DFT results

[rev-vdW-DF2] hydroxylated α-cristobalite SiO2(101) (single silanols, 4.9 OH/nm²), band of the bend of OH bonded to Si (mixed with the Si-O stretch of OH bonded to Si; motion of the slab's own bonds; the lower in wavenumber of 2 such; one mode per cell) at the reacting site after the step Y-O-H* + HfCl4 → Y-O-HfCl3* + HCl (earlier: YCp3 binds at O-H and loses Cp as CpH, then H2O replaces the grafted group's Cp with OH, releasing CpH (twice)), 1.6 nm² supercell (remark: such values missed their lab check in r2SCAN+rVV10; one OH had gained or lost an atom beforehand, which the equation doesn't show; the product may have lower forms; less sure, as it couples to atoms that were held): harmonic wavenumber = 844 cm-1